Calculated properties

- CdHgSeTe(11-20) surface (R3m, #160), 6.7 Å film: HSEsol electron affinity (EA) 4.18 eV